Within r2SCAN meta-GGA, AlSi<sub>2</sub>Ti<sub>2</sub> [P4/mbm] is found to have a states at the Fermi level of 0.51 per eV per atom.

Within r2SCAN meta-GGA, Ni2In-type F<sub>2</sub>Sr is found to have a mean Bader charge (Sr) of 1.71 e and a mean Bader charge (F) of -0.86 e.

Y2Co2SiC [Immm] was studied in r2SCAN meta-GGA, where its plasma frequency equals 1.46 eV, its rms Fermi velocity equals 2.80 ×10⁵ m/s, its resistivity times mean free path equals 70.7 ×10⁻¹⁶ Ω m², its lowest plasma frequency equals 1.06 eV, its highest plasma frequency equals 1.95 eV and its resistivity times mean free path along best axis equals 48.8 ×10⁻¹⁶ Ω m².

Within r2SCAN meta-GGA, Sc2RuIn [P4/mmm] is found to have a bulk modulus of 101 GPa.

GaSi<sub>3</sub>Y<sub>2</sub> [Imm2] was studied in r2SCAN meta-GGA, where its volume equals 19.5 Å³/atom.

PbInClF2 [P21/m] was studied in r²SCAN+rVV10, where its calculated least direct gap equals 2.86 eV and its calculated band gap with spin-orbit coupling equals 2.37 eV.

Ruddlesden-Popper Co<sub>2</sub>O<sub>7</sub>Sr<sub>3</sub> was studied in r²SCAN+U, where its site moments (Co) equals 2.49 μB.

Within r²SCAN+rVV10, Zn(H<sub>2</sub>PO<sub>4</sub>)<sub>2</sub>·2H<sub>2</sub>O [P2<sub>1</sub>/c] is found to have an electron mass (along b) of 0.47 m_e, an electron mass (at 2° from c) of 0.49 m_e and an electron mass (at 2° from the normal to the bc plane) of 0.53 m_e.

Within r2SCAN meta-GGA, Ga<sub>2</sub>Ni<sub>9</sub>Ta [P4/mmm] is found to have a states at the Fermi level per eV per atom of its element (Ta 5d) of 0.12, a states at the Fermi level per eV per atom of its element (Ni 3d) of 0.58, a states at the Fermi level per eV per atom of its element (Ga 4s) of 0.026 and a states at the Fermi level per eV per atom of its element (Ga 4p) of 0.093.

Within r²SCAN+U+rVV10 shifted to the HSE06 gap, Cl<sub>6</sub>CsMnNa [P312] is found to have a calculated onset above band gap of 0.10 eV, an onset of direct absorption at 10 per μm of 2.80 eV, a direct absorption at 589 nm of 0.00 per μm and an efficiency of an ideal solar cell 0.5 μm thick by direct absorption of 11.8 %.

Within r2SCAN meta-GGA, Au<sub>5</sub>La<sub>4</sub>Sr [P4/mmm] is found to have a resistivity times mean free path along worst axis of 19.3 ×10⁻¹⁶ Ω m².

Ba3Mg4Ga4 [Immm] was studied in r2SCAN meta-GGA, where its mean interband ε2 from 800 to 2500 nm equals 26.